Simulation summary

With HSE06, we obtain for the barium–titanium complex (Ba_Hf–Ti_Hf) in monoclinic HfO2 [P21/c] (charge -3, spin 1/2, about C1 symmetry, nucleus: Ti with 6 O at 1.83 to 2.24 Å, part of the defect and with the most spin) (remark: transition-metal guests' couplings missed their lab check; much of the isotropic part may be the PAW potential's error; the orbital term is left out, and may be large) a ⁴⁷Ti principal hyperfine coupling constant (smallest in magnitude) of 26.7 MHz, a principal titanium-47 hyperfine parameter of intermediate magnitude of 37.0 MHz, a largest-magnitude principal value of the ⁴⁷Ti hyperfine tensor of 84.8 MHz and a core-polarization contribution to the ⁴⁷Ti isotropic hyperfine coupling of 60.9 MHz. With HSE06, we obtain for Co on Ti's site in rutile TiO2 [P42/mnm] (charge +1, spin 1, about C1 symmetry, nucleus: Ti with 6 O at 1.82 to 2.17 Å, 2.17 Å from the atom with the most spin) (remark: hardly checked against measurements for such a metal; this charge is never the stable one) a ⁴⁷Ti principal hyperfine coupling constant (smallest in magnitude) of 1.17 MHz, a principal titanium-47 hyperfine parameter of intermediate magnitude of 1.42 MHz, a largest-magnitude principal value of the ⁴⁷Ti hyperfine tensor of 1.50 MHz and a core-polarization contribution to the ⁴⁷Ti isotropic hyperfine coupling of -0.35 MHz. With HSE06, we obtain for Co on Ti's site in tetragonal SrTiO3 [I4/mcm] (charge -1, spin 2, about C1 symmetry, nucleus: Ti with 6 O at 1.84 to 2.04 Å, 3.87 Å from the atom with the most spin, mean of 3 alike) (remark: hardly checked against measurements for such a metal; the ground state is unsure; some of the distortion may be the host's own) a ⁴⁷Ti principal hyperfine coupling constant (smallest in magnitude) of -1.37 MHz, a principal titanium-47 hyperfine parameter of intermediate magnitude of -1.39 MHz, a largest-magnitude principal value of the ⁴⁷Ti hyperfine tensor of -2.19 MHz and a core-polarization contribution to the ⁴⁷Ti isotropic hyperfine coupling of 0.17 MHz. Calculations on the oxygen–titanium complex (O_N–Ti_Al) in AlN (charge 0, spin 1, about Cs symmetry, nucleus: Ti with 3 N at 2.06 to 2.14 Å and 1 O at 2.16 Å, part of the defect and with the most spin) with HSE06 (remark: transition-metal guests' couplings missed their lab check; much of the isotropic part may be the PAW potential's error; the orbital term is left out, and may be large) yield a ⁴⁷Ti principal hyperfine coupling constant (smallest in magnitude) of 28.1 MHz, a principal titanium-47 hyperfine parameter of intermediate magnitude of 34.8 MHz, a largest-magnitude principal value of the ⁴⁷Ti hyperfine tensor of 37.5 MHz and a core-polarization contribution to the ⁴⁷Ti isotropic hyperfine coupling of 47.3 MHz.